Simulation summary

According to r2SCAN+rVV10 with HSE06 band edges, a vanadium substitutional on cadmium in ordered Mg0.75Cd0.25Te (P-43m, No. 215) (alloy with ordered site occupancies) (remark: spin-orbit coupling matters here, and is left out; less sure for a partly filled d or f shell; the host's gap may be too narrow; this method missed its lab check) has a charge-state transition level (0/+) referenced to the VBM of 1.20 eV and a charge-state transition level (0/+) under the CBM of 1.55 eV.
According to DFT-HSE06, Sb_Zn in zincite (zinc oxide) (overall spin moment 0 μB when the defect charge is +3, 1 μB when it is +2, metastable arrangement when it is +3) (remark: one charge is never the lowest (negative U)) has a charge-state transition level (2+/3+) referenced to the VBM of 1.22 eV and a charge-state transition level (2+/3+) under the CBM of 1.33 eV.
At the DFT-HSE06 level, Pd_Ga in CuAu-type In0.5Ga0.5As (alloy with ordered site occupancies, energetically preferred defect structure taken separately for each charge) (remark: the spin is unsure; not checked against measurements) shows a charge-state transition level (0/+) referenced to the VBM of 0.01 eV, a d(E_T − E_V)/dp, +1/0 level of -5 meV/GPa and a pressure coefficient of E_C − ε(+1/0) of 109 meV/GPa.
According to rev-vdW-DF2, the cross-layer C_TeV_Te complex in suspended monolayer 2H-MoTe2 (remark: such values missed their lab check) has a charge-state transition level (0/+) referenced to the VBM of -0.21 eV, a charge-state transition level (0/+) under the CBM of 1.32 eV, an ε(+1/0) − E_vac of -5.29 eV, a charge-state transition level (-/0) referenced to the VBM of 1.06 eV, a charge-state transition level (-/0) under the CBM of 0.04 eV and an ε(0/-1) − E_vac of -4.02 eV.
At the DFT-r2SCAN level, the (P_In + C_P) complex in ZB indium phosphide (charge-state-specific ground-state geometry) (remark: one charge would lose its carrier to a band) shows a charge-state transition level (-/0) referenced to the VBM of 1.05 eV, a d(E_T − E_V)/dp, 0/-1 level of 52 meV/GPa and a pressure coefficient of E_C − ε(0/-1) of 33 meV/GPa.
At the DFT-r2SCAN level, K_Ga in β-gallium oxide (C2/m, No. 12) (Ga site, CN = 6 (O), d_avg = 2.00 Å, M = 1 μB (q = -1), 0 μB (q = -2)) (remark: one charge is never the lowest (negative U); this method missed its lab check) shows a charge-state transition level (2-/-) referenced to the VBM of 0.87 eV and a charge-state transition level (2-/-) under the CBM of 2.16 eV.
At the dielectric-dependent range-separated hybrid r2SCAN level, Mg_BV_N centre in freestanding single-layer hexagonal BN (remark: such values missed their lab check) shows a charge-state transition level (0/+) referenced to the VBM of 1.01 eV, an ε(+1/0) − E_vac of -6.83 eV, a charge-state transition level (-/0) referenced to the VBM of 5.72 eV and an ε(0/-1) − E_vac of -2.13 eV.
At the r2SCAN with HSE06 band edges level, Zn_i in hafnon (hafnium silicate) (remark: a lower state may be missing; the host's gap may be too narrow) shows a charge-state transition level (2-/0) referenced to the VBM of 5.96 eV and a charge-state transition level (2-/0) under the CBM of 1.28 eV.